With RPBE//rev-vdW-DF2, we obtain for the reaction HfH* → Hf* + H* on Hf/N-terminated HfN(100) (remark: this method puts whole depositions too far uphill; the program warned about an electronic state) a reaction energy E_rxn, non-interacting separate adsorbates of 0.59 eV.